Crystal & Symmetry & Theory & Result \\
\hline
Sc$_{2}$Cu$_{2}$In & P4/mbm, No. 127 & r²SCAN & electrons per atom (filled shells, In 5p) 2.8; band centre from the Fermi level (filled shells, In 5p) -2.46 eV \\
alpha-MnSO$_{4}$ & - & r²SCAN+U & electron effective mass 0.56 electron masses \\
CsScUS$_{5}$ & Cmcm, No. 63 & r²SCAN+rVV10 & mean Bader charge (Cs) 0.82 e; mean Bader charge (Sc) 1.88 e; mean Bader charge (U) 2.09 e; mean Bader charge (S) -0.96 e \\
RbSrScF$_{6}$ & Imma, No. 74 & r²SCAN & volume 17.6 Å³ per atom \\
C13H17NO & P21 & r²SCAN+rVV10 & hole mass (at 16° from a) 5.7 m_e; hole mass (at 16° from the normal to the ab plane) 12 m_e; hole mass (along b) 20 m_e \\
NbRuGa & P63/mmc & r²SCAN & reflectance (450 nm) 65 %; reflectance (550 nm) 61 %; reflectance (633 nm) 59 %; reflectance (650 nm) 60 % \\
PuHCl$_{5}$ & C2/c, No. 15 & r²SCAN+rVV10 & hole mass (at 2° from the normal to the bc plane) 4.3 m_e; hole mass (at 2° from c) 12 m_e; hole mass (along b) 16 m_e \\
Ba$_{4}$SrTa$_{3}$O$_{12}$ & Im-3m, No. 229 & r²SCAN & unscreened plasma energy of free electrons 2.08 eV; lowest plasmon 0.99 eV; width of clear window above plasmon 0.55 eV; sunlight absorbed by an opaque piece 83 %; daylight through a 10 nm film 97 %; mean interband ε2 from 800 to 2500 nm 0.17 \\